DFT results

Task: estimate the r2SCAN result for KCdI3 (No. 221) (pressure: 4 GPa).
Answer: lowest optical phonon at the zone centre (negative if imaginary) 13.70 cm⁻¹

Q: What does PET-MAD-S 1.6 (machine-learned potential) give for TaVW2 (No. 47)?
A: The lowest optical phonon at the zone centre (negative if imaginary) is 134.7 cm⁻¹.

Q: What does PET-OMat-S (machine-learned potential) give for Ti4Ir7Ge6 (Im-3m)?
A: The lowest optical phonon at the zone centre (negative if imaginary) is -67.60 cm⁻¹.

Task: estimate the PBEsol result for tetragonal MoSi2 (pressure: 6 GPa).
Answer: lowest optical phonon at the zone centre (negative if imaginary) 292.9 cm⁻¹

Q: What does SevenNet-l3i5 (machine-learned potential) give for YCd4BiO4 (No. 123)?
A: The lowest optical phonon at the zone centre (negative if imaginary) is 23.34 cm⁻¹.

Task: estimate the PET-OMat-S (machine-learned potential) result for an ultrathin sheet of MoTe2 (+1.2% in-plane biaxial strain).
Answer: lowest optical phonon at the zone centre (negative if imaginary) 114.0 cm⁻¹

Q: What does PBEsol give for half-Heusler TiPtGe (F-43m) (+1% biaxial strain in the (111) plane)?
A: The lowest optical phonon at the zone centre (negative if imaginary) is 192.0 cm⁻¹.

Q: What does PET-MAD-S 1.6 (machine-learned potential) give for NiSi2 (Fm-3m) (-1.5% uniaxial strain along [001])?
A: The lowest optical phonon at the zone centre (negative if imaginary) is 323.4 cm⁻¹.